DFT results

Calculations on BaSrZr2O6 [Cmmm] with DFT (LDA) (remark: doubtful: it includes the strain energy of another functional's geometry) yield a ΔH$_f$ of -3.7 eV atom⁻¹.
Calculations on MoW$_2$O$_9$ [P$\bar{3}$m1, trigonal] with DFT (r2SCAN) yield a ΔH$_f$ of -2.2 eV atom⁻¹.
Calculations on SiGa [F$\bar{4}$3m, cubic] with DFT-PBEsol yield a ΔH$_f$ of 0.3 eV atom⁻¹.
Calculations on GeTiO$_4$ [Cmmm, orthorhombic] with BLYP yield a ΔH$_f$ of -2.5 eV atom⁻¹.
With DFT (LDA), we obtain for Hg$_2$BaAs$_2$ [I4/mmm, tetragonal] (remark: doubtful: it includes the strain energy of another functional's geometry) a ΔH$_f$ of -0.5 eV atom⁻¹.
Calculations on NiCrLa$_2$O$_6$ [R$\bar{3}$, rhombohedral] with r²SCAN+rVV10 (remark: doubtful: it includes the strain energy of another functional's geometry) yield a ΔH$_f$ of -2.9 eV atom⁻¹.
With PBEsol+D3, we obtain for BaKI$_3$ [Pnma, orthorhombic] (remark: doubtful: it includes the strain energy of another functional's geometry) a ΔH$_f$ of -1.9 eV atom⁻¹.
Calculations on NbTiB$_4$ [P6/mmm, hexagonal] with WC yield a ΔH$_f$ of -1.0 eV atom⁻¹.